Computed values

* TiO2 in its anatase form, (101) epitaxial film at a biaxial misfit strain of 0%, I41/amd phase: GGA-PBEsol (remark: not checked against measurements) total-energy difference (strained minus stress-free cell) 0.0 meV per formula unit, mean in-plane stress σ_∥ (tension positive) 0.0 GPa